1. amorphous Ga-Zn-O with Ga:Zn = 1:2, O atom (bonded to 4 Zn; 2.96 Å from the defect) at interstitial H (charge -1; as H on metal; nearest metals Zn at 1.6 Å, Zn at 1.8 Å, Ga at 3.2 Å, Ga at 3.4 Å and Zn at 3.5 Å): HSE06 on r2SCAN geometries (remark: such values missed their lab check; a learned potential made the glass; usually not the lowest form at this charge; includes a lasting rearrangement of the glass) ¹⁷O quadrupole coupling C_Q (eQV_zz/h) -1.82 MHz
2. amorphous In-Zn oxide (In:Zn = 2:1), O atom (bonded to 4 In; 2.75 Å from the defect) at an O vacancy holding one H (charge +1; as H on metal; the missing O was bonded to 4 In; nearest metals In at 1.9 Å, In at 2.1 Å, In at 2.4 Å, In at 2.6 Å and In at 3.3 Å): LAK on r2SCAN geometries (remark: such values missed their lab check; a learned potential made the glass) ¹⁷O quadrupole coupling C_Q (eQV_zz/h) -2.18 MHz